We ran r2SCAN+rVV10 on a 2-atom Rh cluster on bare GaAs(110) (lowest form found, including any reaction with the surface) (remark: this method missed its lab check; an atom lies within the surface; it reacts with the surface, and a lower structure may well be missing) and found that its energy gain per atom on clustering of isolated adatoms (positive if clustering is favorable) is 0.18 eV, its energy per atom relative to the bulk metal is 1.10 eV and its mean adsorption energy per atom relative to free atoms (positive = exothermic) is 4.68 eV.

We ran r2SCAN+rVV10 on a 5-atom Mo cluster on the bare, p(2×2)-reconstructed Si(100) surface with buckled dimers (lowest form found, unreacted with the surface) (remark: this method missed its lab check; an atom lies within the surface; rests on an intact structure that is metastable against reacting with the surface) and found that its energy gain per atom on clustering of isolated adatoms (positive if clustering is favorable) is 0.58 eV, its dissociation energy for loss of one atom as an isolated adatom is 0.34 eV, its energy per atom relative to the bulk metal is 1.31 eV, its mean adsorption energy per atom relative to free atoms (positive = exothermic) is 4.67 eV and its binding energy relative to separate adsorbed clusters of 3 and 2 atoms (positive if bound) is 0.71 eV.

We ran RPBE on Ag_2 cluster adsorbed on Mo(110) (lowest form found, unreacted with the surface) (remark: the same calculation in r2SCAN+rVV10 missed its lab check) and found that its energy gain per atom on clustering of isolated adatoms (positive if clustering is favorable) is 0.02 eV, its dissociation energy for loss of one atom as an isolated adatom is 0.04 eV, its energy per atom relative to the bulk metal is -0.26 eV and its mean adsorption energy per atom relative to free atoms (positive = exothermic) is 2.28 eV.

We ran r2SCAN+rVV10 on a 3-atom Ir cluster on bare Si0.5Ge0.5(100), with buckled dimers (p(2×2)) (lowest form found, including any reaction with the surface) (remark: this method missed its lab check; an atom lies within the surface; it reacts with the surface, and a lower structure may well be missing) and found that its energy gain per atom on clustering of isolated adatoms (positive if clustering is favorable) is 1.04 eV, its energy per atom relative to the bulk metal is 0.23 eV and its mean adsorption energy per atom relative to free atoms (positive = exothermic) is 7.35 eV.

When Au_4 on clean Ti-terminated TiN(111) (lowest form found, unreacted with the surface) is calculated with RPBE (remark: the same calculation in r2SCAN+rVV10 missed its lab check; the program warned about an electronic state; the slab's magnetism may be an artefact), the energy gain per atom on clustering of isolated adatoms (positive if clustering is favorable) is -0.01 eV and the dissociation energy for loss of one atom as an isolated adatom is 0.05 eV.

When Rh_4 cluster on monolayer WS2 (lowest form found, unreacted with the surface) is calculated with DFT (PBEsol) (remark: the same calculation in r2SCAN+rVV10 missed its lab check), the energy gain per atom on clustering of isolated adatoms (positive if clustering is favorable) is 0.77 eV, the dissociation energy for loss of one atom as an isolated adatom is 1.23 eV, the energy per atom relative to the bulk metal is 2.34 eV, the mean adsorption energy per atom relative to free atoms (positive = exothermic) is 4.34 eV and the binding energy relative to separate adsorbed clusters of 2 and 2 atoms (positive if bound) is 1.49 eV.

We ran r2SCAN+rVV10 on a supported Sn_2 cluster on hydroxylated α-Al2O3(0001) at a bridging-OH density of 15.3 nm⁻² (lowest form found, unreacted with the surface) (remark: this method missed its lab check) and found that its energy gain per atom on clustering of isolated adatoms (positive if clustering is favorable) is 0.70 eV, its dissociation energy for loss of one atom as an isolated adatom is 1.39 eV and its mean adsorption energy per atom relative to free atoms (positive = exothermic) is 2.07 eV.

When graphene with an adsorbed Sb_5 cluster (lowest form found, unreacted with the surface) is calculated with DFT (PBEsol) (remark: the same calculation in r2SCAN+rVV10 missed its lab check), the energy gain per atom on clustering of isolated adatoms (positive if clustering is favorable) is 2.44 eV, the dissociation energy for loss of one atom as an isolated adatom is 1.77 eV, the mean adsorption energy per atom relative to free atoms (positive = exothermic) is 2.48 eV and the binding energy relative to separate adsorbed clusters of 3 and 2 atoms (positive if bound) is 2.57 eV.

When a 2-atom Ru cluster on bare C54-TiSi2(001) (lowest form found, including any reaction with the surface) is calculated with r2SCAN+rVV10 (remark: this method missed its lab check; may include a change of the surface itself; it reacts with the surface, and a lower structure may well be missing; the thin slab distorts; the surface is metastable, as it has a lower form), the energy gain per atom on clustering of isolated adatoms (positive if clustering is favorable) is -0.64 eV, the energy per atom relative to the bulk metal is -0.15 eV and the mean adsorption energy per atom relative to free atoms (positive = exothermic) is 6.82 eV.

When Pd_5 cluster adsorbed on Ta(110) (lowest form found, unreacted with the surface) is calculated with DFT (PBEsol) (remark: the same calculation in r2SCAN+rVV10 missed its lab check), the energy gain per atom on clustering of isolated adatoms (positive if clustering is favorable) is 0.08 eV, the dissociation energy for loss of one atom as an isolated adatom is 0.12 eV, the energy per atom relative to the bulk metal is -1.01 eV, the mean adsorption energy per atom relative to free atoms (positive = exothermic) is 5.45 eV and the binding energy relative to separate adsorbed clusters of 3 and 2 atoms (positive if bound) is 0.20 eV.

We ran RPBE on Ni_4 cluster adsorbed on W(110) (lowest form found, unreacted with the surface) (remark: the same calculation in r2SCAN+rVV10 missed its lab check) and found that its energy gain per atom on clustering of isolated adatoms (positive if clustering is favorable) is 0.16 eV, its dissociation energy for loss of one atom as an isolated adatom is 0.24 eV, its energy per atom relative to the bulk metal is -0.34 eV, its mean adsorption energy per atom relative to free atoms (positive = exothermic) is 4.47 eV and its binding energy relative to separate adsorbed clusters of 2 and 2 atoms (positive if bound) is 0.31 eV.

When Bi_4 cluster adsorbed on Co(0001) (lowest form found, unreacted with the surface) is calculated with r2SCAN+rVV10 (remark: this method missed its lab check; a larger cell may hold a lower, longer shape), the energy gain per atom on clustering of isolated adatoms (positive if clustering is favorable) is 0.13 eV, the dissociation energy for loss of one atom as an isolated adatom is 0.19 eV, the mean adsorption energy per atom relative to free atoms (positive = exothermic) is 3.71 eV and the binding energy relative to separate adsorbed clusters of 2 and 2 atoms (positive if bound) is 0.17 eV.

When W3 adsorbed on CH3-terminated α-cristobalite SiO2(101) (4.9 Si-CH3/nm²) (lowest form found, unreacted with the surface) is calculated with DFT (PBEsol) (remark: the same calculation in r2SCAN+rVV10 missed its lab check; rests on an intact structure that is metastable against reacting with the surface), the energy gain per atom on clustering of isolated adatoms (positive if clustering is favorable) is 3.80 eV, the dissociation energy for loss of one atom as an isolated adatom is 5.81 eV, the energy per atom relative to the bulk metal is 5.12 eV and the mean adsorption energy per atom relative to free atoms (positive = exothermic) is 4.03 eV.

When Sn_3 cluster on the clean AlN(10-10) surface (lowest form found, unreacted with the surface) is calculated with DFT (PBEsol) (remark: the same calculation in r2SCAN+rVV10 missed its lab check), the energy gain per atom on clustering of isolated adatoms (positive if clustering is favorable) is 0.47 eV and the dissociation energy for loss of one atom as an isolated adatom is 0.94 eV.

We ran r2SCAN+rVV10 on a 2-atom Ta cluster on monolayer WSe2 (lowest form found, unreacted with the surface) (remark: this method missed its lab check; rests on an intact structure that is metastable against reacting with the surface; the flat form isn't level) and found that its energy gain per atom on clustering of isolated adatoms (positive if clustering is favorable) is 1.25 eV, its dissociation energy for loss of one atom as an isolated adatom is 2.51 eV, its energy per atom relative to the bulk metal is 5.07 eV and its mean adsorption energy per atom relative to free atoms (positive = exothermic) is 3.24 eV.

We ran HSE06+D3(BJ)//r2SCAN+rVV10 on W_6 cluster on monolayer MoSe2 (lowest form found, unreacted with the surface) (remark: the same calculation in r2SCAN+rVV10 missed its lab check; rests on an intact structure that is metastable against reacting with the surface) and found that its energy gain per atom on clustering of isolated adatoms (positive if clustering is favorable) is 3.11 eV and its binding energy relative to separate adsorbed clusters of 4 and 2 atoms (positive if bound) is 6.20 eV.